Simulation summary

scandium ruthenium boride (ScRuB) (space group P-62m, #189); r2SCAN meta-GGA; electronic density of states near the Fermi level (within about 0.2 eV): 0.734 states/eV per atom
Al2O2Se (space group I4/mmm); DFT-LDA; electronic density of states near the Fermi level (within about 0.2 eV): 0.136 states/eV per atom
niobium tungsten selenide (NbW3Se8) (space group Pmm2, #25), under biaxial strain of -3% in the (010) plane; PBE+D3(BJ) (remark: doubtful); electronic density of states near the Fermi level (within about 0.4 eV): 0.300 states/eV per atom
GaInSeTe, isolated sheet; SCAN (remark: doubtful); VBM depth below vacuum: 5.06 eV
copper tin tungsten oxide (Cu2SnWO6) (space group R-3, #148); LAK; calculated bandgap energy: 0.72 eV
CuGaO2 (copper gallium oxide) (space group R3m, #160); DFT-LDA; electronic density of states near the Fermi level (within about 0.2 eV): 0.348 states/eV per atom; average Fermi velocity: 1.835 10⁵ m/s
GeO6SnZn2 (space group R3, #146), under biaxial strain of -0.75% in the (10-10) plane; DFT (PBEsol); atomic volume: 10.3 Å^3/atom
AgAlO12Sb4 (space group P2/m, #10); PW91; electronic density of states near the Fermi level (within about 0.4 eV): 0.064 states/eV per atom
BiLuSb (space group C2, #5); SevenNet-0 (machine-learned potential); atomic volume: 28.4 Å^3/atom
calcite-type GaBO3 (space group R-3c), -1% uniaxial strain along [1-100]; DFT-LDA (remark: doubtful); m_h* (harmonic average over directions): 1.391 m_0
InAl5N6 (space group P3m1); MACE-MPA-0+D3(BJ) (machine-learned potential); atomic volume: 11.2 Å^3/atom
zirconium rhenium selenide (ZrReSe4) (space group P-6m2, #187), +2.4% uniaxial strain parallel to [11-20]; rev-vdW-DF2; calculated bandgap energy: 0.00 eV
Cd3In2O8Si (space group Cm, #8), under biaxial strain of -1% in the (100) plane; MACE-MPA-0 (machine-learned potential); atomic volume: 13.4 Å^3/atom
ruthenium cobalt platinum silicide (RuCo2PtSi8) (space group P2/m, #10); MACE-MPA-0 (machine-learned potential); ΔH_f: -0.43 eV/atom
TiSiO4 (space group P-3m1); rigid-ion Morse (force field); atomic volume: 20.0 Å^3/atom
magnesium cadmium zinc oxide (Mg4CdZnO6) (space group P-3m1, #164); r2SCAN meta-GGA; conduction-band effective mass: 0.45 m_0
chromium tungsten molybdenum nitride (Cr3WMo2N6) (space group Cm, #8), -3% uniaxial strain parallel to [010]; DFT (PBEsol); maximum first-shell bond length around molybdenum: 2.167 Å; strain averaged over the two transverse directions: 0.730 %
intermetallic CoAl3 (space group P4/mmm, #123), +2.4% uniaxial strain parallel to [100]; PET-OMat-S (machine-learned potential) (remark: without LO-TO splitting); maximum zone-center phonon frequency (no LO-TO splitting): 290 cm^-1
vanadium niobium oxide (VNbO4) (space group Pmma, #51), magnetic moments reversed on every other (010) plane; DFT (PBEsol); atomic volume: 16.8 Å^3/atom
lithium thallium selenide (Li2TlSe2) (space group I4/mmm, #139); DFT (PBEsol); atomic volume: 21.2 Å^3/atom
GaZn (space group P4/mmm), on the lattice of AgZn; DFT-LDA; electronic density of states near the Fermi level (within about 0.2 eV): 0.318 states/eV per atom; average Fermi velocity: 16.22 10⁵ m/s
intermetallic Li2MgCd (space group P63/mmc, #194); DFT (PBEsol); frequency of the lowest Γ-point optical mode (negative values denote imaginary frequencies): -41.89 cm^-1
AsBiSb6Se12 (space group Pm, #6); PET-OMAD-S+D3(BJ) (machine-learned potential); atomic volume: 24.6 Å^3/atom
copper tin oxide (CuSn5O6) (space group P4mm, #99), under biaxial strain of +2.4% in the (001) plane; rev-vdW-DF2; lattice parameter along the a axis: 3.934 Å; cell parameter along the c axis: 13.61 Å; ρ: 5.940 g cm⁻³; average distance from each atom to its closest neighbor: 2.197 Å; shortest O nearest-neighbour distance: 1.990 Å; maximum first-shell bond length around oxygen: 2.288 Å